monoclinic La₅Ga₂Sn₅ (space group C2/m) by r2SCAN => unscreened Drude plasma energy 2.22 eV, minimum principal-axis bare plasma energy ħω_p,min 2.02 eV, first (lowest) plasmon energy 12.96 eV, solar absorptance at zero transmittance 47 %, luminous transmittance T_lum for a 10 nm thin film 26 %, bandwidth of hyperbolic dispersion 0.00 eV